DFT results

Mo$_{5}$Nb$_{2}$Ti (I4/mmm); r2SCAN; volume per atom: 16.1 Å³/atom
C$_{4}$Ta$_{3}$Zr (I4/mmm); r2SCAN+D3(BJ)-ATM; volume per atom: 11.4 Å³/atom
CdHg2ZnTe2S2 (Cm); PBEsol; volume per atom: 27.8 Å³/atom
La$_{2}$Mn$_{2}$O$_{3}$Te$_{2}$ (I4/mmm), (100) in-plane biaxial strain of -0.8%; r2SCAN; volume per atom: 19.9 Å³/atom
AlSiP (Cm); MACE-MPA-0 (machine-learned potential); volume per atom: 20.8 Å³/atom
BaO$_{4}$Y$_{2}$ (Fd-3m); MACE-MPA-0 (machine-learned potential); volume per atom: 18.1 Å³/atom
AlAuMo (I4mm); r2SCAN; volume per atom: 15.7 Å³/atom
Ta4V3 (P6/mmm); r2SCAN; volume per atom: 16.2 Å³/atom